First-principles data

At the r²SCAN+rVV10 level, GaCu (space group Pm-3m) shows a top edge of the filled d states of -3.02 eV.